Relaxed structures from a DFT study of interstitial H near the interface of amorphous HfO2 on monolayer WS2

They can include metastable forms and reference structures, such as a clean host or a free molecule. Learned potentials proposed many of the starting structures, and made any amorphous part.

A periodic cell (H9Hf46O96S32W16, charge -1), relaxed in HSE06+D3(BJ):
199
Lattice="12.6808 0 0 0 10.9819 0 0 0 19.6542" pbc="T T T"
S 1.411 1.369 1.523
S 4.562 1.375 1.533
S 7.729 1.369 1.499
S 10.927 1.375 1.52
S 6.145 4.111 1.52
S 9.336 4.099 1.508
S 12.514 4.105 1.515
S 10.922 6.845 1.49
S 1.416 6.856 1.518
S 7.729 6.858 1.505
S 3.002 9.616 1.525
S 6.149 9.609 1.537
S 9.333 9.617 1.517
S 12.521 9.609 1.49
S 2.988 4.112 1.551
S 4.553 6.876 1.556
W 9.323 0.462 3.047
W 9.324 5.939 3.041
W 10.934 8.682 3.032
W 12.506 0.443 3.062
W 2.984 0.457 3.086
W 6.157 0.457 3.074
W 1.401 3.192 3.089
W 4.577 3.199 3.089
W 7.743 3.198 3.055
W 10.92 3.206 3.07
W 2.986 5.944 3.092
W 6.157 5.944 3.07
W 12.506 5.941 3.056
W 1.41 8.688 3.058
W 4.573 8.698 3.094
W 7.739 8.685 3.06
S 1.382 1.354 4.624
S 4.575 1.367 4.638
S 7.749 1.37 4.604
S 10.901 1.362 4.609
S 2.992 4.112 4.645
S 6.174 4.117 4.621
S 9.324 4.121 4.61
S 12.495 4.127 4.622
S 1.397 6.864 4.623
S 4.583 6.858 4.636
S 7.753 6.856 4.607
S 10.902 6.855 4.58
S 2.977 9.603 4.633
S 6.172 9.608 4.635
S 9.343 9.59 4.571
S 12.506 9.586 4.59
H 9.081 10.235 6.685
H 11.319 7.366 6.938
H 7.395 2.494 7.089
O 2.45 1.95 7.224
O 12.186 2.541 7.279
O 11.906 10.59 7.267
H 6.272 5.461 7.39
O 12.17 7.477 7.37
O 9.187 10.876 7.392
O 3.548 6.722 7.549
Hf 10.821 1.222 7.641
H 8.569 2.682 7.648
O 1.55 4.767 7.595
O 6.645 6.338 7.553
O 5.147 3.99 7.688
O 4.25 9.748 7.864
O 1.849 9.698 8.004
O 9.475 2.814 8.064
Hf 3.499 4.875 8.244
Hf 2.979 0.425 8.333
O 5.001 1.045 8.293
Hf 1.093 2.849 8.344
O 11.048 5.041 8.397
O 7.515 9.02 8.465
Hf 12.577 9.246 8.453
Hf 6.218 2.622 8.589
Hf 0.105 5.828 8.611
Hf 3.219 8.203 8.726
Hf 5.916 10.213 8.885
Hf 7.158 7.105 9.24
O 1.269 7.495 9.153
O 7.406 0.675 9.285
O 1.017 1.116 9.325
O 9.023 6.385 9.427
O 10.63 8.791 9.393
Hf 9.067 10.087 9.411
O 10.552 0.623 9.528
O 3.003 3.263 9.54
O 7.441 4.245 9.491
Hf 9.572 4.348 9.54
O 5.249 8.071 9.623
O 0.67 4.26 9.989
O 3.549 5.684 10.113
O 3.093 0.124 10.344
O 0.394 9.685 10.404
O 12.132 6.536 10.475
O 5.853 2.539 10.604
O 11.108 3.179 10.579
O 8.392 8.542 10.84
O 5.715 10.565 10.811
Hf 10.142 7.313 10.928
O 3.035 8.267 10.881
O 6.484 6.19 11.015
O 8.523 2.654 11.113
Hf 1.113 0.505 11.223
Hf 0.832 7.91 11.237
Hf 10.263 1.575 11.344
O 8.838 10.931 11.319
Hf 7.045 1.085 11.403
Hf 2.775 4.056 11.375
O 10.2 5.314 11.387
Hf 4.601 6.872 11.385
Hf 6.81 4.146 11.502
Hf 12.125 4.679 11.642
Hf 3.977 10.124 11.866
O 1.435 5.538 11.996
O 1.73 2.329 12.081
O 11.561 8.245 12.132
O 12.004 0.781 12.25
O 4.787 4.475 12.183
O 5.243 8.564 12.483
O 2.021 10.255 12.534
Hf 8.216 9.319 12.754
O 8.11 4.709 13.046
O 9.213 7.409 12.991
O 4.464 0.557 13.101
O 6.767 2.466 13.063
O 1.437 7.916 13.102
O 7.094 10.905 13.171
O 9.777 1.708 13.333
O 3.712 6.609 13.26
O 12.265 3.618 13.381
O 9.902 9.846 13.54
O 2.728 4.059 13.636
O 12.143 6.189 13.716
Hf 1.73 6.102 14.033
Hf 1.281 2.626 14.141
Hf 10.995 7.97 14.056
Hf 11.137 0.376 14.165
O 5.976 6.018 14.219
Hf 8.484 3.044 14.266
Hf 5.846 0.92 14.428
Hf 4.575 4.54 14.411
Hf 8.018 6.307 14.408
Hf 5.029 7.836 14.366
O 7.177 8.353 14.425
Hf 1.56 9.476 14.426
O 12.202 9.598 14.565
O 1.655 0.567 14.691
O 3.516 9.119 14.871
O 4.746 2.563 15.102
Hf 11.518 4.812 15.207
O 9.964 6.228 15.159
O 0.892 4.569 15.334
O 12.401 1.794 15.359
O 1.324 7.553 15.436
O 7.49 1.818 15.535
O 10.138 3.31 15.466
O 7.789 4.562 15.521
O 3.343 5.762 15.534
O 5.689 10.296 15.651
O 10.147 0.566 15.842
O 9.905 8.747 15.915
O 2.235 2.623 16.106
O 5.206 7.826 16.403
O 11.949 6.533 16.505
O 7.811 6.965 16.504
O 5.26 4.536 16.604
Hf 7.043 8.933 16.612
Hf 1.259 0.755 16.732
O 1.612 9.7 16.683
Hf 3.856 9.528 16.875
Hf 11.19 2.111 17.048
Hf 4.212 2.506 17.071
Hf 10.137 7.149 17.139
O 11.799 4.089 17.179
O 8.046 10.552 17.2
O 3.32 0.565 17.291
Hf 1.199 4.007 17.302
Hf 7.17 5.096 17.335
Hf 0.794 7.739 17.294
O 12.04 0.162 17.43
Hf 10.23 10.213 17.383
Hf 7.722 1.591 17.495
Hf 3.769 5.995 17.471
O 3.028 7.929 17.833
O 5.773 1.604 17.893
O 1.602 5.933 17.897
O 0.537 2.239 18.026
O 11.576 8.496 17.965
O 3.222 4.009 18.063
O 9.713 1.31 18.21
O 7.794 3.465 18.152
O 9.136 5.686 18.248
O 5.607 9.516 18.155
O 8.934 8.541 18.291
O 5.639 6.08 18.542
H 5.786 10.407 18.482
H 9.505 4.899 18.654
H 5.799 6.833 19.113
H 8.823 8.406 19.233

A periodic cell (H17Hf92O192S64W32, charge -1), relaxed in HSE06+D3(BJ):
397
Lattice="12.6809 10.9819 0 -12.6808 10.9819 0 0 0 19.6542" pbc="T T T"
S 1.362 1.351 1.532
S -3.39 4.087 1.523
S -0.216 4.088 1.525
S -4.995 6.845 1.514
S -1.806 6.832 1.501
S 1.368 6.839 1.521
S 7.686 6.842 1.511
S -9.726 9.601 1.529
S -6.576 9.594 1.544
S -3.395 9.604 1.532
S -0.209 9.598 1.5
S 2.955 9.601 1.531
S 6.102 9.595 1.546
S 9.285 9.606 1.532
S -8.164 12.339 1.537
S -4.993 12.336 1.51
S -1.798 12.343 1.537
S 1.364 12.335 1.536
S 4.516 12.338 1.541
S 7.683 12.334 1.518
S 10.876 12.339 1.54
S -6.579 15.076 1.525
S -3.389 15.066 1.519
S -0.213 15.071 1.526
S 6.099 15.079 1.528
S -1.804 17.812 1.499
S 1.37 17.822 1.522
S -0.208 20.578 1.5
S 2.939 4.093 1.553
S 4.508 6.857 1.555
S 2.939 15.075 1.556
S 4.51 17.84 1.557
W -1.793 8.669 3.044
W -1.793 19.647 3.042
W -0.222 0.426 3.076
W -1.806 3.191 3.083
W 1.356 3.176 3.096
W -6.57 5.931 3.078
W -3.403 5.929 3.054
W -0.221 5.926 3.065
W 2.939 5.927 3.094
W 6.11 5.927 3.074
W -8.154 8.683 3.096
W -4.99 8.671 3.071
W 1.363 8.671 3.063
W 4.525 8.679 3.098
W 7.69 8.667 3.068
W -9.743 11.422 3.092
W -6.57 11.424 3.08
W -3.403 11.431 3.063
W -0.219 11.411 3.078
W 2.937 11.422 3.096
W 6.106 11.423 3.087
W 9.273 11.429 3.071
W -8.152 14.165 3.092
W -4.984 14.165 3.065
W -1.806 14.175 3.083
W 1.356 14.159 3.101
W 4.528 14.165 3.095
W 7.693 14.168 3.065
W -3.402 16.906 3.05
W -0.22 16.908 3.064
W 2.941 16.91 3.095
W 1.364 19.654 3.065
S 1.34 1.338 4.633
S -3.403 4.108 4.619
S -0.226 4.113 4.631
S 2.947 4.097 4.648
S -4.977 6.845 4.617
S -1.822 6.842 4.591
S 1.354 6.847 4.628
S 4.535 6.839 4.639
S 7.705 6.839 4.613
S -9.747 9.587 4.637
S -6.558 9.594 4.641
S -3.385 9.575 4.583
S -0.218 9.569 4.6
S 2.932 9.583 4.639
S 6.122 9.588 4.643
S 9.295 9.565 4.578
S -8.151 12.335 4.642
S -4.981 12.338 4.615
S -1.823 12.333 4.624
S 1.342 12.321 4.641
S 4.526 12.334 4.647
S 7.691 12.345 4.627
S 10.855 12.329 4.623
S -6.556 15.084 4.627
S -3.404 15.09 4.622
S -0.229 15.098 4.633
S 6.122 15.087 4.627
S -1.823 17.82 4.591
S 1.355 17.83 4.628
S 4.535 17.827 4.639
S -0.219 20.549 4.601
S 2.948 15.082 4.651
H 9.033 10.089 6.698
H -3.58 10.245 6.685
H -1.416 7.462 6.928
H -1.348 18.358 6.972
H -5.267 13.541 7.076
H -3.687 3.401 7.177
O -0.752 10.618 7.242
O -10.285 12.985 7.244
O 2.554 13.016 7.23
O 11.869 10.653 7.28
O -0.451 13.529 7.272
O -0.679 2.581 7.357
H 6.223 5.478 7.38
O -0.56 7.522 7.359
O 9.126 10.773 7.365
O -3.468 10.884 7.392
O -0.483 18.493 7.367
O 6.663 6.326 7.531
H 6.346 16.417 7.482
O 1.494 4.781 7.6
O -5.953 6.318 7.597
O 3.547 6.701 7.62
Hf -1.838 12.228 7.624
Hf 10.693 12.166 7.57
H -4.082 13.715 7.622
O 1.67 15.766 7.636
O 3.661 17.631 7.644
O -8.409 9.788 7.847
O 4.3 9.805 7.844
O 5.37 14.874 7.795
O -7.573 14.982 7.753
O 8.91 13.777 7.925
O -10.813 9.749 7.963
O 1.896 9.787 8.003
O -3.174 13.83 8.036
Hf 3.441 4.847 8.309
Hf -9.691 11.467 8.333
Hf 3.104 11.503 8.341
O -7.663 12.067 8.293
O 5.181 12.072 8.28
Hf 1.131 13.862 8.341
Hf 3.654 15.746 8.296
Hf 0.988 2.861 8.359
O -1.738 5.01 8.357
Hf -0.058 9.286 8.425
O -1.577 16.063 8.37
Hf -0.064 20.265 8.43
O -5.135 9.022 8.486
O 7.549 8.981 8.492
Hf 0.027 5.84 8.587
Hf -6.43 13.634 8.591
Hf 0.182 16.824 8.605
Hf -9.427 8.222 8.671
Hf 3.216 8.266 8.678
Hf 6.594 13.569 8.683
Hf -6.735 10.235 8.869
Hf 5.968 10.213 8.874
O 1.259 7.522 9.096
O 1.305 18.522 9.12
Hf 7.188 7.045 9.232
O 0.992 1.123 9.326
Hf -5.487 7.11 9.29
O 7.495 11.648 9.281
O -5.247 11.668 9.275
O 1.089 12.127 9.316
O -2.008 8.822 9.415
Hf 9.085 10.044 9.43
Hf -3.581 10.103 9.408
O -3.6 17.398 9.409
O -1.995 19.805 9.404
O -3.612 6.424 9.483
O -2.103 11.63 9.512
O 10.448 11.689 9.466
O -5.192 15.275 9.493
Hf -3.044 15.359 9.509
O 2.902 3.257 9.6
O -7.395 8.102 9.607
O 5.283 8.09 9.592
O 3.042 14.208 9.589
O 7.473 15.344 9.598
Hf -3.1 4.403 9.657
O 0.509 4.282 9.892
O 0.655 15.244 9.941
O 3.64 5.596 10.2
O 3.682 16.574 10.176
O -9.573 11.157 10.345
O 3.172 11.154 10.347
O 0.427 9.726 10.381
O 0.417 20.695 10.381
O -0.512 6.558 10.48
O 5.946 13.515 10.55
O -0.473 17.532 10.48
O -1.593 3.19 10.621
O -6.78 13.534 10.6
O -1.548 14.172 10.568
O 3.053 8.297 10.801
O -6.949 10.584 10.794
O 5.785 10.563 10.807
O 3.06 19.284 10.809
O 8.444 8.527 10.864
O -4.255 8.558 10.861
Hf -2.479 18.298 10.935
O 6.49 6.186 11.028
Hf -2.487 7.361 10.956
O -6.198 6.228 11.093
O -4.129 13.638 11.105
O 8.544 13.618 11.059
Hf 0.858 7.962 11.199
Hf -11.535 11.512 11.221
Hf 1.166 11.517 11.207
Hf 0.87 18.94 11.22
Hf 4.63 6.968 11.317
O -3.803 10.943 11.32
O 8.864 10.914 11.339
Hf -2.38 12.568 11.338
Hf 4.611 17.954 11.344
O -2.434 5.346 11.408
Hf -5.597 12.067 11.4
Hf 10.29 12.543 11.351
Hf 2.906 15.002 11.447
O -2.424 16.31 11.367
Hf 2.962 3.996 11.483
Hf 7.093 12.047 11.456
Hf -5.797 15.122 11.521
Hf 6.821 15.144 11.579
Hf -0.493 15.655 11.63
Hf -0.496 4.679 11.66
Hf -8.672 10.189 11.878
Hf 4.033 10.179 11.882
O 1.506 5.393 11.996
O 1.503 16.441 12.001
O 1.788 2.309 12.12
O -1.058 8.277 12.145
O 1.795 13.301 12.106
O -1.069 19.24 12.138
O -0.656 0.771 12.235
O -0.627 11.773 12.233
O 4.9 4.301 12.296
O 4.863 15.272 12.287
O -7.461 8.611 12.513
O 5.247 8.591 12.502
O -10.641 10.24 12.517
O 2.067 10.247 12.507
Hf -4.415 9.322 12.772
Hf 8.261 9.296 12.777
O -3.41 7.413 13.006
O 1.509 7.884 13.05
O -3.412 18.379 13.007
O -4.508 4.694 13.058
O -8.18 11.598 13.097
O 4.547 11.603 13.073
O -5.831 13.418 13.078
O 6.846 13.426 13.068
O -4.496 15.677 13.06
O 1.508 18.876 13.075
O 3.762 6.565 13.163
O -5.57 10.88 13.157
O 7.139 10.881 13.208
O 3.766 17.546 13.195
O -2.852 12.687 13.331
O 9.799 12.684 13.329
O -0.376 3.59 13.395
O -0.368 14.593 13.381
O -2.725 9.845 13.546
O 9.945 9.838 13.552
O 2.807 4.023 13.705
O -0.488 6.164 13.671
O 2.78 15.025 13.692
O -0.485 17.164 13.71
Hf 1.803 6.079 14.003
Hf 1.778 17.065 14.02
Hf -1.625 7.959 14.072
Hf -1.634 18.94 14.066
Hf 1.33 2.608 14.163
O -6.655 5.985 14.225
O 6.034 5.981 14.22
Hf -1.488 11.356 14.154
Hf 11.174 11.352 14.168
Hf 1.326 13.597 14.153
Hf -4.14 14.01 14.284
Hf 8.539 14.022 14.303
Hf 4.665 4.482 14.448
Hf -4.618 6.308 14.419
Hf -7.64 7.785 14.362
Hf 5.035 7.76 14.354
O -5.482 8.336 14.414
O 7.197 8.33 14.421
Hf 1.614 9.456 14.399
Hf -6.775 11.893 14.438
Hf -4.614 17.275 14.42
Hf 1.602 20.44 14.42
Hf 5.903 11.894 14.464
Hf 4.632 15.487 14.458
O -0.419 9.592 14.557
O -0.434 20.581 14.56
O -10.976 11.531 14.699
O 1.709 11.532 14.684
O 3.572 9.114 14.849
O -9.126 9.104 14.873
O 4.799 13.516 15.147
Hf -1.103 4.798 15.188
O -2.671 6.199 15.152
O -7.875 13.504 15.156
Hf -1.111 15.782 15.206
O -2.668 17.192 15.166
O 0.956 4.568 15.335
O 0.943 15.546 15.346
O -0.234 1.775 15.371
O 1.379 7.54 15.392
O -0.229 12.76 15.363
O 1.35 18.527 15.417
O -2.489 3.296 15.473
O -4.853 4.558 15.535
O 3.457 5.833 15.488
O -2.487 14.276 15.476
O -4.849 15.528 15.535
O 3.421 16.802 15.514
O -5.141 12.782 15.553
O 7.532 12.795 15.559
O -6.955 10.302 15.664
O 5.72 10.319 15.69
O -2.479 11.531 15.833
O 10.189 11.54 15.844
O -2.712 8.722 15.902
O 9.956 8.73 15.913
O 2.275 2.6 16.128
O 2.276 13.587 16.12
O -0.677 6.542 16.446
O -7.435 7.82 16.396
O 5.253 7.824 16.384
O -4.822 6.965 16.504
O 7.858 6.954 16.51
O -0.686 17.501 16.504
Hf -5.611 8.926 16.603
Hf 7.081 8.917 16.605
O -7.375 15.505 16.619
O 5.297 15.514 16.618
O -11.031 9.684 16.678
O 1.664 9.681 16.656
Hf -11.388 11.718 16.741
Hf 1.3 11.716 16.727
Hf -8.786 9.516 16.876
Hf 3.906 9.52 16.862
Hf -1.448 2.104 17.057
Hf -2.484 7.13 17.134
Hf -1.444 13.077 17.051
Hf -8.43 13.451 17.111
Hf 4.246 13.458 17.109
Hf -2.496 18.116 17.145
O -0.835 4.091 17.172
O -4.587 10.53 17.192
O 8.087 10.538 17.198
O -0.838 15.057 17.184
Hf 1.242 3.994 17.306
Hf -5.468 5.094 17.349
Hf 0.851 7.732 17.261
O -9.329 11.527 17.32
O 3.356 11.529 17.311
Hf 1.238 14.972 17.312
Hf -5.463 16.065 17.35
Hf 0.837 18.709 17.285
Hf -2.4 10.195 17.371
Hf 10.27 10.199 17.382
O -0.593 11.121 17.429
O 12.076 11.132 17.44
Hf 3.82 5.992 17.459
Hf -4.917 12.551 17.515
Hf 7.757 12.557 17.524
Hf 3.81 16.974 17.475
O 3.077 7.92 17.817
O 3.069 18.903 17.834
O 1.653 5.928 17.867
O -6.863 12.561 17.932
O 5.812 12.575 17.936
O 1.651 16.905 17.888
O 0.565 2.23 18.034
O -1.036 8.466 17.953
O 0.575 13.2 18.029
O -1.055 19.464 17.963
O 3.265 4.006 18.06
O 3.263 14.983 18.069
O -3.498 5.675 18.246
O -7.032 9.495 18.157
O 5.655 9.466 18.162
O -2.923 12.268 18.208
O 9.751 12.285 18.216
O -4.845 14.429 18.16
O 7.83 14.44 18.16
O -3.661 8.53 18.294
O 8.99 8.532 18.295
O -3.5 16.654 18.256
O -7.001 6.091 18.547
O 5.68 6.092 18.539
H 5.84 10.341 18.523
H -6.855 10.383 18.493
H -3.132 4.885 18.649
H -3.127 15.868 18.66
H -6.84 6.856 19.101
H 5.84 6.868 19.08
H -3.748 8.408 19.239
H 8.88 8.403 19.237
